Calculated properties

compound  system  method  remark  result
a-SiO2 (4.1 OH/nm²)  reaction [C2H3O2]* + RuCpEt(CO)2 → [C2H3O2]Ru(C5H5)Et(CO)* + CO (RuCpEt(CO)2 = dicarbonyl(cyclopentadienyl)(ethyl)ruthenium) at a full inhibitor layer of acetic acid (bound by AcOH + OH* → C2H3O2* + H2O; 3.4 per nm²), less one molecule per cell,, surface cell area 1.45 nm²  r2SCAN+rVV10  an unconfirmed saddle; one patch of a glass that a learned potential made; the slab has a lower form  Bader charge of the reacting O atom at the transition state -1.20 e; Bader charge of the reacting Ru atom at the transition state 0.93 e; Bader charge of the reacting C atom at the transition state 0.97 e
a-HfO2 (6.7 OH/nm²)  reaction O-H* + Hf(NEtMe)4 → O-Hf(NEtMe)3* + HNEtMe (Hf(NEtMe)4 = tetrakis(ethylmethylamido)hafnium), surface cell area 1.19 nm²  r2SCAN+rVV10  one patch of a glass that a learned potential made  Bader charge of the reacting O atom at the transition state -1.36 e; Bader charge of the reacting H atom at the transition state 0.57 e; Bader charge of the reacting Hf atom at the transition state 2.52 e; Bader charge of the reacting N atom at the transition state -1.23 e